First-principles data

excess carbon atom in a-Ru80P20, in one cell, at the highest saddle of the easiest endless path, with nearby atoms Ru 1.87, Ru 1.91, Ru 2.09, Ru 2.16, Ru 2.26, Ru 2.36 Å away, without zero-point energy
functional: RPBE on rescaled r2SCAN geometries
remark: not checked against measurements; for H in metallic glasses such barriers are mostly above the measured ones; a learned potential made the glass
EP per atom, from diamond: 1.67 eV
activation barrier for diffusion: 1.32 eV

excess fluorine atom in a-Ta4N, one simulation cell, highest-energy saddle on the lowest-barrier system-spanning path, near neighbours Ta 2.11, 2.15, 2.25, 2.34 Å, without ZPE
functional: PBEsol on rescaled r2SCAN geometries
remark: not checked against measurements; for H in metallic glasses such barriers are mostly above the measured ones; a learned potential made the glass
per-atom activation energy of the permeation coefficient with F2 gas as the reference state: -0.84 eV
activation barrier for diffusion: 2.43 eV

excess chlorine atom in a-TaC, mean over sampled cells, zero-point vibrations neglected
functional: DFT (r2SCAN)
remark: not checked against measurements; an unconverged hop may be higher; leaves out a cell with no converged saddle; for H in metallic glasses such barriers are mostly above the measured ones; a learned potential made the glass
per-atom activation energy of the permeation coefficient with Cl2 gas as the reference state: 4.21 eV

excess carbon atom in a-Ir45Ta55, in one cell, at the highest saddle of the easiest endless path, with nearby atoms Ta 2.05, Ir 2.06, Ta 2.08, Ta 2.16 Å away, without zero-point energy
functional: PBEsol on rescaled r2SCAN geometries
remark: not checked against measurements; for H in metallic glasses such barriers are mostly above the measured ones; a learned potential made the glass
EP per atom, from diamond: 1.50 eV
activation barrier for diffusion: 3.32 eV